Simulation summary

Calculations on BaSrMgAs₂ [Cm] with r2SCAN yield a static dielectric constant κ of 15.2.
Calculations on Ag2Hg2P2Se5S3 [P1] with PBEsol (remark: doubtful) yield a static dielectric constant κ of 14.6.
With AM05, we obtain for LiTiRhPb [F-43m] a static dielectric constant κ of 36.1.
With PBEsol, we obtain for Ba₂Ga₄Te₅Se₃ [Pm] (remark: doubtful) a static dielectric constant κ of 12.1.
With PBEsol, we obtain for CuInSO [C2/m] (remark: doubtful) a static dielectric constant κ of 11.1.
With PBEsol, we obtain for RhAl₃S₆ [R-3] (+1.6% uniaxial strain along [0001]) (remark: doubtful) a static dielectric constant κ of 17.2.
Calculations on Ag₂CdI₄ [P-42m] with r²SCAN+D3(BJ)-ATM yield a static dielectric constant κ of 6.8.
Calculations on BaS₃ [P-42₁m] with PBEsol yield a static dielectric constant κ of 12.6.
Calculations on TiSiC₂ [R3m] (-1% biaxial strain in the (0001) plane) with r2SCAN yield a static dielectric constant κ of 18.7.
Calculations on CuGaC₄N₄ [P-43m] (+1.5% uniaxial strain along [111], other dimensions held) with r2SCAN yield a static dielectric constant κ of 3.3.
Calculations on MgAl₂O₄ [Cmcm] (+1% uniaxial strain along [001]) with PBEsol yield a static dielectric constant κ of 14.8. As measured, unstrained MgAl2O4 (spinel, Fd-3m) has a static permittivity of 8.4 (single crystal, 298 K, at 1 MHz).
Calculations on CdIn₂SnO₆ [R3] with r²SCAN+D3(BJ) yield a static dielectric constant κ of 11.8.
Calculations on NaLuS₂ [R-3m] (-3% biaxial strain in the (0001) plane) with PBEsol yield a static dielectric constant κ of 12.8.
Calculations on Li₃ClI₂ [Imm2] (+0.75% biaxial strain in the (001) plane) with PBEsol yield a static dielectric constant κ of 5.2.
Calculations on MgCd₂Be₂Te₅ [I-4m2] (+3.38% shear strain between [001] and [110]) with PBEsol yield a static dielectric constant κ of 10.1.
With r2SCAN, we obtain for Na₂PdH₆ [Fm-3m] (+1% uniaxial strain along [001]) a static dielectric constant κ of 7.1.